DFT results

At the PBE0-D3(BJ)//ωB97X-D3(BJ) level, the reaction SiH2(SH)(g) + e⁻ → SiH(SH)⁺(g) + H⁻(g) + e⁻ (remark: not checked against measurements) shows a thermodynamic threshold (T = 0 K) of 10.45 eV.
According to CCSD(T)//ωB97X-D3(BJ), the process BBr(g) + e⁻ → B⁺(g) + Br(g) + 2e⁻ (remark: not checked against measurements) has a thermodynamic threshold (T = 0 K) of 12.55 eV.
According to CCSD(T)//ωB97X-D3(BJ), the gas-phase dissociative electron attachment e⁻ + BMe2(AsH3) → BMe(AsH3) + CH3⁻ (remark: not checked against measurements; a ground state's spin is unsure; the neutral has a lower form) has a thermodynamic threshold (T = 0 K) of 3.44 eV.
According to B2GP-PLYP-D3(BJ)//ωB97X-D3(BJ), the electron-impact fragmentation of AsH2(SiH3) gas into the anion AsH2⁻ and the cation SiH3⁺ (remark: not checked against measurements) has a thermodynamic threshold (T = 0 K) of 9.62 eV.
At the B2GP-PLYP-D3(BJ)//ωB97X-D3(BJ) level, the gas-phase dissociative ionization e⁻ + CI4 → CI3⁺ + I + 2 e⁻ (remark: this method's mean absolute error is over its lab check's limit) shows a thermodynamic threshold (T = 0 K) of 9.01 eV.
At the CCSD(T)//ωB97X-D3(BJ) level, the reaction AsH2(OH)(g) + e⁻ → AsH(OH)⁺(g) + H⁻(g) + e⁻ (remark: not checked against measurements) shows a thermodynamic threshold (T = 0 K) of 10.48 eV.
At the B2GP-PLYP-D3(BJ)//ωB97X-D3(BJ) level, the gas-phase dissociative electron attachment e⁻ + Hdmamp → (CH3)2NCHC(CH3)2OH⁻ + H (parent molecule: 1-dimethylamino-2-methyl-2-propanol) (remark: not checked against measurements) shows a thermodynamic threshold (T = 0 K) of 3.67 eV.
According to CCSD(T)//ωB97X-D3(BJ), the gas-phase dissociative ionization e⁻ + BCl2(NMe2) → BCl(NMe2)⁺ + Cl + 2 e⁻ (remark: not checked against measurements) has a thermodynamic threshold (T = 0 K) of 11.55 eV.